Computed values

HSEsol gives Ra2SnBr3Cl3 (P31m) a formation energy per atom of -2.0 eV per atom.
r2SCAN meta-GGA predicts that YCo2Ga (No. 51) has a formation energy per atom of -0.3 eV per atom.
r²SCAN+U predicts that CuMnF4 (P-1) has a formation energy per atom of -2.4 eV per atom.
rev-vdW-DF2 predicts that RhTa2S6 (No. 12) has a formation energy per atom of -0.9 eV per atom.
DFT (PBE) gives Ta4PtB4 (No. 71) a formation energy per atom of -0.7 eV per atom.
r2SCAN meta-GGA gives ThMgAl (No. 189) a formation energy per atom of -0.2 eV per atom.
DFT (PBE) gives potassium hexafluororhenate(IV) (No. 164) a formation energy per atom of -2.5 eV per atom.
HSE06 hybrid DFT gives Cu4TiO4 (Immm) a formation energy per atom of -1.3 eV per atom.
r2SCAN meta-GGA gives La2Mg3N4 (No. 164) a formation energy per atom of -1.0 eV per atom.
r2SCAN meta-GGA predicts that Ti2GaC MAX phase has a formation energy per atom of -0.8 eV per atom.
DFT (PBE) gives Pb2S4O6(SO4) (No. 5) a formation energy per atom of -1.2 eV per atom.
r2SCAN meta-GGA gives Nb5GaSn2 (No. 140) a formation energy per atom of -0.3 eV per atom.
r²SCAN+rVV10 predicts that CaLaAgS3 (No. 12) has a formation energy per atom of -1.8 eV per atom.
r²SCAN+rVV10 predicts that Ba2BeBiN (No. 11) has a formation energy per atom of -1.0 eV per atom.
r²SCAN+U gives CoMnF4 (No. 10) a formation energy per atom of -2.6 eV per atom.
PBE0 predicts that NbBe2H9 (No. 1) has a formation energy per atom of -0.1 eV per atom.